1. Rb2KAlF6 (space group Fm-3m): HSE06 cell volume per atom 16.6 Å3/atom
2. BaCu2S2 (space group I4/mmm): r²SCAN+rVV10 ρ 5.81 g/cm³, energy relative to the most stable decomposition products 8 meV/atom, energy of cohesion 4.46 eV/atom
3. BaC4 (space group Cmcm): r²SCAN magnetic moment per atom 0.00 μB/atom
4. NiFe2TiO6 (space group R3): r²SCAN+U site magnetic moment (max.) 3.92 μB, lowest energy among non-FM spin configurations, referenced to FM -118 meV per magnetic atom